DFT results

Calculations on ThCu2Sn2 (P4/nmm, tetragonal) with r2SCAN yield a V_zz(Th) of 10.3 ×10²¹ V/m², an asymmetry parameter η of the Th EFG tensor of 0.00, a magnitude of e²qQ/h at the Th site of 773 MHz and a highest-frequency Th NQR line of 232 MHz.

With r2SCAN, we obtain for ordered Ti2Ga0.5Al0.5 (P4/mmm, tetragonal) a V_zz(Ga) of -2.81 ×10²¹ V/m², an asymmetry parameter η of the Ga EFG tensor of 0.00, a magnitude of e²qQ/h at the Ga site of 11.6 MHz, a highest-frequency Ga NQR line of 5.81 MHz, a V_zz(Al) of -0.78 ×10²¹ V/m² and an asymmetry parameter η of the Al EFG tensor of 0.00.

With r2SCAN, we obtain for Th2Zn (I4/mcm) a V_zz(Th) of -55.1 ×10²¹ V/m², an asymmetry parameter η of the Th EFG tensor of 0.42, a magnitude of e²qQ/h at the Th site of 4142 MHz, a highest-frequency Th NQR line of 1203 MHz, a V_zz(Zn) of 2.40 ×10²¹ V/m² and an asymmetry parameter η of the Zn EFG tensor of 0.00.

With r2SCAN, we obtain for CrNi2Pt3 (Cmmm, orthorhombic) a V_zz(Cr) of 1.37 ×10²¹ V/m², an asymmetry parameter η of the Cr EFG tensor of 0.33, a magnitude of e²qQ/h at the Cr site of 4.97 MHz and a highest-frequency Cr NQR line of 2.53 MHz.

With r2SCAN, we obtain for RhBO3 (R-3c, rhombohedral) a V_zz(O) of -12.0 ×10²¹ V/m², an asymmetry parameter η of the O EFG tensor of 0.14, a magnitude of e²qQ/h at the O site of 7.46 MHz and a highest-frequency O NQR line of 2.23 MHz.

Calculations on RhPd2Ag (R-3m) with r2SCAN yield a V_zz(Ag) of -1.48 ×10²¹ V/m² and an asymmetry parameter η of the Ag EFG tensor of 0.00.

With r2SCAN, we obtain for BaBiBO4 (P2_1/m, monoclinic) a V_zz(Ba) of 6.81 ×10²¹ V/m², an asymmetry parameter η of the Ba EFG tensor of 0.45, a magnitude of e²qQ/h at the Ba site of 38.9 MHz, a highest-frequency Ba NQR line of 20.1 MHz, a V_zz(Bi) of -53.5 ×10²¹ V/m² and an asymmetry parameter η of the Bi EFG tensor of 0.53.

Calculations on TiCo3Al2 (Cmmm, orthorhombic) with r2SCAN yield a V_zz(Ti) of 0.68 ×10²¹ V/m², an asymmetry parameter η of the Ti EFG tensor of 0.17, a magnitude of e²qQ/h at the Ti site of 4.06 MHz and a highest-frequency Ti NQR line of 0.868 MHz.

Calculations on AgGa3Al12 (P4/mmm, tetragonal) with r2SCAN yield a V_zz(Ag) of -1.40 ×10²¹ V/m² and an asymmetry parameter η of the Ag EFG tensor of 0.00.

Calculations on ZrPt2 (I4/mmm, tetragonal) with r2SCAN yield a V_zz(Zr) of 0.54 ×10²¹ V/m², an asymmetry parameter η of the Zr EFG tensor of 0.00, a magnitude of e²qQ/h at the Zr site of 2.29 MHz and a highest-frequency Zr NQR line of 0.688 MHz.

Calculations on Ba3RhGa3 (C2/m, monoclinic) with r2SCAN yield a V_zz(Rh) of -6.26 ×10²¹ V/m² and an asymmetry parameter η of the Rh EFG tensor of 0.16.

With r2SCAN+U, we obtain for LaFe3(BO3)4 (R32) a V_zz(La) of -7.72 ×10²¹ V/m², an asymmetry parameter η of the La EFG tensor of 0.00, a magnitude of e²qQ/h at the La site of 38.5 MHz, a highest-frequency La NQR line of 8.24 MHz, a V_zz(Fe) of -1.34 ×10²¹ V/m² and an asymmetry parameter η of the Fe EFG tensor of 0.67.